With PBEsol, we obtain for BaIrRhSi₂ (I4̄m2) a DOS within ~0.2 eV of EF of 0.267 states/eV per atom.